Calculated properties

At the r²SCAN level, Ni4Ag (space group R-3m) (on the lattice of Pd4Ag) shows a DOS near E_F (about ±0.2 eV) of 0.783 states/eV per atom, a spin polarization near E_F of -60.87 % and a largest single-site spin moment (m_max) of 0.973 μ_B.
According to OFR2, Y2CuPt (space group Fm-3m) has a DOS near E_F (about ±0.2 eV) of 0.609 states/eV per atom and an avg. Fermi velocity v_F of 5.518 10⁵ m/s.